Crystal & Space group & System & Method & Remark & Formation energy from the elements [eV/atom] \\
\hline
TaS5 & P21/m, no. 11 & two-dimensional (2D) nanosheet, 1 layer & HSE06+D3(BJ) & doubtful: it includes the strain energy of another functional's geometry & -0.52 \\
Ti4RhPd & P4/mmm & - & BEEF-vdW & doubtful: it includes the strain energy of another functional's geometry & -0.51 \\
ordered ScTe0.5Se0.5 & R3m, no. 160 & - & PBEsol & - & -1.48 \\
ordered Hf1.5Zr0.5O & Imma, no. 74 & - & HSE06 & - & -1.73 \\
Nb5WMn4 & P4/mmm, no. 123 & - & HSE06 & doubtful: it includes the strain energy of another functional's geometry & 0.46 \\
Pd2Ni2SnGe & P-1 & - & BEEF-vdW & doubtful: it includes the strain energy of another functional's geometry & -0.33 \\
CoNi5 & P4/mmm, no. 123 & - & r2SCAN & doubtful: it includes the strain energy of another functional's geometry & -0.01 \\
Ag2HgO4 & I41/a & - & MACE-MPA-0 (machine-learned potential) & - & -0.19 \\
PbGe11O16 & C222, no. 21 & - & PBEsol & - & -1.34 \\
ordered ScCu2Al2.5Ga0.5 & Cmmm, no. 65 & - & PET-OMat-S (machine-learned potential) & - & -0.33 \\
Nb6Cr7 & R-3m & - & r2SCAN & - & 0.16 \\
IrIn2 & I4/mcm, no. 140 & - & mBEEF & doubtful: it includes the strain energy of another functional's geometry & -0.17 \\
BaCo2B2 & I4/mmm, no. 139 & - & HSE06 & doubtful: it includes the strain energy of another functional's geometry & -0.03 \\
AgNCO & Cmcm, no. 63 & - & HSE06+D3(BJ) & - & 0.46 \\
NbMoAs4 & P2/m & - & HSE06 & - & -0.49 \\
TaCo2Ni & R-3m, no. 166 & - & PBEsol & - & -0.33 \\